First-principles data

With LDA, we obtain for a substitutional W impurity at the Mo site (W_{Mo}) in MgMoFe4 in F-43m (substituted fraction x = 1/4) (remark: doubtful) a density of electronic states g(E) within roughly 0.4 eV on either side of the Fermi level of 1.135 states/eV per atom, an electron spin polarization in an energy window around EF of -7.88 %, a total spin magnetic moment of the cell of 23.32 μ_B and a maximum local spin moment of 1.617 μ_B.
With r2SCAN, we obtain for a substitutional Pb impurity at the Si site (Pb_{Si}) in SrPt2CuSi2 in P-3m1 (substituted fraction x = 1/8) a density of electronic states g(E) within roughly 0.4 eV on either side of the Fermi level of 0.314 states/eV per atom.